orthorhombic SrPdAg [Imma, No. 74] was studied in GAM, where its volume per atom equals 24.5 Å^3/atom. trigonal Sc6Ag5AuAl6 [P3, No. 143] was studied in r2SCAN meta-GGA, where its volume per atom equals 18.6 Å^3/atom. Within r2SCAN meta-GGA, tetragonal Ti2PdGe2 [P4/mbm, No. 127] is found to have a volume per atom of 15.7 Å^3/atom. Within PET-OMat-S (machine-learned potential), orthorhombic TaPtSi [Pnma, No. 62] is found to have a volume per atom of 15.3 Å^3/atom. Within MACE-MPA-0 (machine-learned potential), tetragonal Cu3NiAl4 [P4/mmm, No. 123] is found to have a volume per atom of 12.8 Å^3/atom. trigonal TiVS2 [P-31m, No. 162] was studied in PET-OMat-S (machine-learned potential), where its volume per atom equals 14.1 Å^3/atom. Within DFT (PBEsol), trigonal RuIr2Si2 [P-3m1, No. 164] is found to have a volume per atom of 13.9 Å^3/atom. tetragonal WNi3 [I4/mmm, No. 139] was studied in MACE-MPA-0 (machine-learned potential), where its volume per atom equals 12.0 Å^3/atom. Within vdW-DF-cx, orthorhombic ZnCd3Se4 [Amm2, No. 38] is found to have a volume per atom of 28.8 Å^3/atom. CoPd2NiGe8 [C2] was studied in PET-OMat-S (machine-learned potential), where its volume per atom equals 16.4 Å^3/atom. tetragonal MoGeSi [P4/mmm, No. 123] was studied in PET-OMat-S (machine-learned potential), where its volume per atom equals 14.4 Å^3/atom. monoclinic FeCo2Pt3 [Cm, No. 8] was studied in DFT (PBEsol), where its volume per atom equals 13.2 Å^3/atom.